DFT results

crystal & system & theory & remark & transition-state energy relative to the adsorbed state [eV] & E$_{TS}$ relative to separated reactants [eV] & reverse barrier from the adsorbed products [eV] & overall kinetic barrier for reaction and desorption (largest cumulative climb between any state and a later one) [eV] \\
\hline
β-Si3N4(0001) with 6.0 NH2 and 6.0 NH per nm² & reaction N-Hf(NMe2)3* + NH3 + NH3 → N-Hf(NH2)(NMe2)2* + HNMe2 + NH3 (co-reactant's ligand exchange; following N-H* + Hf(NMe2)4 → N-Hf(NMe2)3* + HNMe2; the grafted Hf is bonded to one NH and one NH2 of the surface), 1.50 nm² cell & rev-vdW-DF2//r2SCAN+rVV10 & r2SCAN+rVV10 missed its lab check on barriers & 1.08 & 0.08 & 0.48 & 1.11 \\